DFT results

amorphous InGaZnO4 with 6.9 OH per nm², Ga atom (bonded to 3 Cl, and to O of the surface) of intact adsorbed GaCl3, coverage 0.86 per nm² by PBEsol ΔSCF on r2SCAN+rVV10 geometries (remark: its lab check passed, but had no case like this; one small patch, and a learned potential made the glass; the surface is metastable, as it has a lower form; at best metastable, as a reacted form is lower) → core-level Ga 2p3/2 binding-energy shift (relative to the substrate's own line) 1.90 eV
clean β-Ga2O3(010) surface, surface Ga atom (bonded to 3 O, and to O of the adsorbate; 0.1 Å below the adsorbate-free surface's top heavy atom) beside reacted hexafluoroacetylacetone (enol) (split into C5HF6O2 (on Ga and O) and H (on O)), coverage = 0.73/nm2 by HSE06 ΔSCF on r2SCAN+rVV10 geometries (remark: its lab check passed, but had no case like this; the surface is metastable, as it has a lower form; other products may be lower) → core-level Ga 2p3/2 binding-energy shift (relative to the substrate's own line) 0.32 eV
bare GaN(10-10), surface Ga atom (bonded to 3 N; 0.3 Å below the surface's top heavy atom; one of 6 alike) by r2SCAN ΔSCF on r2SCAN+rVV10 geometries (remark: its lab check passed, but had no case like this) → core-level Ga 2p3/2 binding-energy shift (relative to the substrate's own line) 0.65 eV, initial-state part of the Ga 2p3/2 shift (relative to the substrate's own line) 0.68 eV, final-state (screening) part of the Ga 2p3/2 shift (relative to the substrate's own line) -0.03 eV